DFT results

Compound, Symmetry, System, Theory, Minimum optical phonon frequency ω_min at the Γ point (imaginary modes negative) [1/cm]
C16H6F4N2O2, P21/c, at 6 GPa, r²SCAN+D3(BJ), 61.68